crystal; symmetry; theory; result
Co₂Mn; Cmcm; DFT-r2SCAN; "imaginary part of the interband dielectric function at 3 eV 19; imaginary part of the interband dielectric function at 5 eV 7.0"
Cu₂Ga₂HfNi₂Ti; P-4m2; DFT-r2SCAN; "imaginary part of the interband dielectric function at 0.5 eV 10; imaginary part of the interband dielectric function at 0.75 eV 32; imaginary part of the interband dielectric function at 1 eV 42; imaginary part of the interband dielectric function at 1.25 eV 32; imaginary part of the interband dielectric function at 1.5 eV 23; imaginary part of the interband dielectric function at 2 eV 14"
CaGaIrZn; Amm2; DFT-r2SCAN; "imaginary part of the interband dielectric function at 0.5 eV 92; imaginary part of the interband dielectric function at 0.75 eV 49; imaginary part of the interband dielectric function at 1 eV 34; imaginary part of the interband dielectric function at 1.25 eV 26; imaginary part of the interband dielectric function at 1.5 eV 25; imaginary part of the interband dielectric function at 2 eV 18"
Ba₃Bi₃In₈; Immm; r2SCAN+rVV10; "imaginary part of the interband dielectric function at 3 eV 13; imaginary part of the interband dielectric function at 5 eV 4.6"
La₈P₃S₅; R-3m; r2SCAN+rVV10; "imaginary part of the interband dielectric function at 0.5 eV 5.7; imaginary part of the interband dielectric function at 0.75 eV 1.5; imaginary part of the interband dielectric function at 1 eV 0.58; imaginary part of the interband dielectric function at 1.25 eV 0.46; imaginary part of the interband dielectric function at 1.5 eV 0.43; imaginary part of the interband dielectric function at 2 eV 0.87"
Ag₃CaZn₂; Cmcm; DFT-r2SCAN; "imaginary part of the interband dielectric function at 0.5 eV 74; imaginary part of the interband dielectric function at 0.75 eV 43; imaginary part of the interband dielectric function at 1 eV 40; imaginary part of the interband dielectric function at 1.25 eV 34; imaginary part of the interband dielectric function at 1.5 eV 23; imaginary part of the interband dielectric function at 2 eV 14"
AuNiPt; I4mm; DFT-r2SCAN; "imaginary part of the interband dielectric function at 3 eV 11; imaginary part of the interband dielectric function at 5 eV 5.8"
Tb₅Tl₃; I4/mcm; DFT-r2SCAN; "imaginary part of the interband dielectric function at 3 eV 9.5; imaginary part of the interband dielectric function at 5 eV 8.5"
AsCoSn; P2₁/c; DFT-r2SCAN; "imaginary part of the interband dielectric function at 3 eV 25; imaginary part of the interband dielectric function at 5 eV 9.2"
CaGa₅PdPt; Imm2; DFT-r2SCAN; "imaginary part of the interband dielectric function at 0.5 eV 44; imaginary part of the interband dielectric function at 0.75 eV 39; imaginary part of the interband dielectric function at 1 eV 41; imaginary part of the interband dielectric function at 1.25 eV 36; imaginary part of the interband dielectric function at 1.5 eV 36; imaginary part of the interband dielectric function at 2 eV 24"
Ir3Te4Se2; C2/m; DFT-r2SCAN; "imaginary part of the interband dielectric function at 0.5 eV 13; imaginary part of the interband dielectric function at 0.75 eV 14; imaginary part of the interband dielectric function at 1 eV 17; imaginary part of the interband dielectric function at 1.25 eV 14; imaginary part of the interband dielectric function at 1.5 eV 16; imaginary part of the interband dielectric function at 2 eV 19"
W; Pm-3n; DFT-r2SCAN; "imaginary part of the interband dielectric function at 0.5 eV 80; imaginary part of the interband dielectric function at 0.75 eV 69; imaginary part of the interband dielectric function at 1 eV 67; imaginary part of the interband dielectric function at 1.25 eV 53; imaginary part of the interband dielectric function at 1.5 eV 44; imaginary part of the interband dielectric function at 2 eV 34"
FeGa₂Rh₃; P-3m1; DFT-r2SCAN; "imaginary part of the interband dielectric function at 3 eV 18; imaginary part of the interband dielectric function at 5 eV 6.2"
GeRh₂Y; P6₃/mmc; DFT-r2SCAN; "imaginary part of the interband dielectric function at 3 eV 10; imaginary part of the interband dielectric function at 5 eV 8.5"
Y5RhPt2; Pbam; DFT-r2SCAN; "imaginary part of the interband dielectric function at 3 eV 8.9; imaginary part of the interband dielectric function at 5 eV 7.6"
MgAg6Ga2; C2/m; DFT-r2SCAN; "imaginary part of the interband dielectric function at 0.5 eV 83; imaginary part of the interband dielectric function at 0.75 eV 53; imaginary part of the interband dielectric function at 1 eV 27; imaginary part of the interband dielectric function at 1.25 eV 20; imaginary part of the interband dielectric function at 1.5 eV 16; imaginary part of the interband dielectric function at 2 eV 13"
In₃La₂Zn₅; Ibam; DFT-r2SCAN; "imaginary part of the interband dielectric function at 3 eV 15; imaginary part of the interband dielectric function at 5 eV 6.7"
LaGaGe2; P-3m1; DFT-r2SCAN; "imaginary part of the interband dielectric function at 0.5 eV 46; imaginary part of the interband dielectric function at 0.75 eV 28; imaginary part of the interband dielectric function at 1 eV 38; imaginary part of the interband dielectric function at 1.25 eV 37; imaginary part of the interband dielectric function at 1.5 eV 27; imaginary part of the interband dielectric function at 2 eV 17"
InRu₂Y₆; Immm; DFT-r2SCAN; "imaginary part of the interband dielectric function at 0.5 eV 54; imaginary part of the interband dielectric function at 0.75 eV 35; imaginary part of the interband dielectric function at 1 eV 35; imaginary part of the interband dielectric function at 1.25 eV 32; imaginary part of the interband dielectric function at 1.5 eV 27; imaginary part of the interband dielectric function at 2 eV 21"
Au₂IrMg₄; R-3m; DFT-r2SCAN; "imaginary part of the interband dielectric function at 0.5 eV 38; imaginary part of the interband dielectric function at 0.75 eV 29; imaginary part of the interband dielectric function at 1 eV 24; imaginary part of the interband dielectric function at 1.25 eV 18; imaginary part of the interband dielectric function at 1.5 eV 19; imaginary part of the interband dielectric function at 2 eV 20"
CoIrTiZr; F-43m; DFT-r2SCAN; "imaginary part of the interband dielectric function at 3 eV 21; imaginary part of the interband dielectric function at 5 eV 14"
RuTc₃; P6₃/mmc; DFT-r2SCAN; "imaginary part of the interband dielectric function at 3 eV 35; imaginary part of the interband dielectric function at 5 eV 12"
Ba₂Pd₃Sb₄Sn; P-4m2; r2SCAN+rVV10; "imaginary part of the interband dielectric function at 3 eV 11; imaginary part of the interband dielectric function at 5 eV 7.6"
GaIn₈Pt₃; Pm-3m; DFT-r2SCAN; "imaginary part of the interband dielectric function at 3 eV 12; imaginary part of the interband dielectric function at 5 eV 5.1"